Calculated properties

[PBEsol on rescaled r²SCAN geometries] Cu [Fm-3m], (111) cleavage with H occupying interstitial sites on the fracture plane, 1 H per primitive in-plane unit cell (planar density 18.09 × 10¹⁴ cm⁻²), electrically neutral cell, fracture plane between layers originally 2.06 Å apart (remark: not checked against measurements): W_sep(with H) − W_sep(pure) per H atom for rigid cleavage = -0.34 eV, ideal cleavage strength (rigid separation, estimated at the opening where the r2SCAN stress peaks) = 18.0 GPa, relative change in peak traction compared with the pure crystal, estimated at the r2SCAN peak opening = -24.1 %